Computed values

| formula | space group | functional | remark | enthalpy of formation [eV atom⁻¹] |
|---|---|---|---|---|
| Mg3La3Au2In intermetallic | #189 | MS-B86bl | doubtful: it includes the strain energy of another functional's geometry | -0.60 |
| HgCu2GeSe2Te2 | #42 | HSE | doubtful: it includes the strain energy of another functional's geometry | -0.28 |
| Y8FeSb3Te2Se2 | C2/m | r²SCAN | - | -1.34 |
| GaIn4As2Sb3 | #119 | r2SCAN+D3(BJ) | doubtful: it includes the strain energy of another functional's geometry | -0.24 |